Calculated properties

| formula | symmetry | functional | result |
|---|---|---|---|
| NaLaCr2O8 | I-4m2, #119 | r2SCAN meta-GGA | electron mass (in the ab plane) 1.4 m_e; electron mass (along c) 1.5 m_e |
| K4Np3S8 | R-3m | r2SCAN+rVV10 | electron mass (in the ab plane) 37 m_e |
| ferroelectric colemanite (CaB3O4(OH)3·H2O) | - | r2SCAN meta-GGA | electron mass (along b) 0.54 m_e; electron mass (at 14° from [10−1]) 0.58 m_e; electron mass (at 8° from [101]) 0.63 m_e |
| Cu2VO4(OH) | P2_12_12_1, #19 | r2SCAN meta-GGA | electron mass (along b) 9.5 m_e; electron mass (along a) 42 m_e |
| AmS2O9 | P-1 | r2SCAN meta-GGA | electron mass (along [1−11]) 2.7 m_e |
| KNaMnH9 | Pnma | r2SCAN meta-GGA | electron mass (along b) 1.2 m_e; electron mass (along a) 4.9 m_e; electron mass (along c) 6.7 m_e |
| Sr2Ir3O8 | C2/m, #12 | r2SCAN meta-GGA | electron mass (along b) 1.6 m_e; electron mass (at 2° from c) 2.3 m_e; electron mass (at 2° from the normal to the bc plane) 24 m_e |
| Ti6CBr12 | P-1, #2 | r2SCAN+U+rVV10 | electron mass (at 6° from a) 17 m_e |
| PbZnUO5 | C2/c | r2SCAN meta-GGA | electron mass (at 6° from the normal to the ab plane) 16 m_e; electron mass (along b) 21 m_e; electron mass (at 6° from a) 23 m_e |
| BaCoIrO6 | P312, #149 | r2SCAN+U | electron mass (in the ab plane) 1.9 m_e; electron mass (along c) 6.4 m_e |
| NH4MgPO4·6H2O | Pmn2_1, #31 | r2SCAN+rVV10 | electron mass (along c) 0.51 m_e; electron mass (along a) 0.51 m_e; electron mass (along b) 0.52 m_e |
| langasite-type Sr3Al3NbSi2O14 | - | r2SCAN meta-GGA | electron mass (along c) 2.0 m_e |